Simulation summary

When Sn4C3Ge [R3m] is calculated with DFT (LDA), the mean atomic volume is 18.5 A^3/atom. We ran rev-vdW-DF2 on HfZrSe3Te [P3m1, trigonal] ((0001) plane strained biaxially by +0.5%) and found that its mean atomic volume is 26.5 A^3/atom. We ran MACE-MPA-0 (machine-learned potential) on Ga5AlN6 [P3m1, trigonal] and found that its mean atomic volume is 11.5 A^3/atom. When ZnGeO3 ilmenite ((10-10) plane strained biaxially by -1%) is calculated with DFT-PBE, the mean atomic volume is 10.2 A^3/atom.